Crystal  Case  Method  Remark  log10 D (cm²/s) at 100 °C, q = +1  log10 D (cm²/s) at 200 °C, q = +1  log10 D (cm²/s) at 300 °C, q = +1  log10 D (cm²/s) at 400 °C, q = +1
H_i in amorphous InGaZnO4 generated with a cooling rate of 3 K/ps  N = 168 atoms, sample 8  r2SCAN + transition-state theory  a learned potential made the glass; the activation energy is too high, to judge by measurements  -19.1  -15.4  -13.0  -11.3